Calculated properties

formula	symmetry	case	theory	result	experimental value
LiBi	P4/mmm	at 4 GPa	DFT (PBEsol)	cell parameter a 3.274 Å; lattice constant c 3.946 Å; ρ 8.477 g/cm3; mean nearest-neighbour (NN) spacing 3.042 Å; minimum first-shell distance around Li 3.042 Å; longest Li bond length in the first coordination shell 3.274 Å	LiBi (CuAu (L1_0) type, room-temperature modification, P4/mmm) at ambient pressure: a = 3.368, c = 4.256 Å (2-atom tetragonal cell); LiBi (tetragonal, P4/mmm) at ambient pressure: density = 7.43 g/cm³ (X-ray)
Ho5Co2Hg2In2	Pbam	-	DFT (PBE)	cell parameter a 7.859 Å; b 17.83 Å; lattice constant c 3.572 Å	-
cubic ceria	-	+3% [111] uniaxial strain	DFT (PBE)	cell parameter a 5.482 Å; ρ 6.947 g/cm3; mean nearest-neighbour (NN) spacing 2.353 Å; minimum first-shell distance around O 2.353 Å; longest O bond length in the first coordination shell 2.435 Å; mean lateral strain ε_lat -1.026 %	unstrained CeO2 (Fm-3m): density = 7132 kg/m³ (296 K); unstrained CeO2 (cerianite, Fm-3m): a = 5.411 Å
GeSi2	Cm	-	DFT (PBE)	cell parameter a 10.92 Å; b 3.929 Å; lattice constant c 13.01 Å; ρ 3.066 g/cm3; mean nearest-neighbour (NN) spacing 2.379 Å; conventional unit cell angle β 90.16 degrees	-